Calculated properties

low-density amorphous InGaZnO₄ (4.75 g/cm³), Zn atom (bonded to 4 O; 3.89 Å from the defect) at interstitial H (charge +1; as a hydroxyl; nearest metals Zn at 2.4 Å, Ga at 2.5 Å, Ga at 2.6 Å, In at 2.8 Å and In at 3.0 Å) / r²SCAN (remark: such values missed their lab check; a learned potential made the glass; includes a lasting rearrangement of the glass) / ⁶⁷Zn quadrupolar coupling constant C_Q: -26.4 MHz / asymmetry parameter of the nuclear quadrupole interaction: 0.43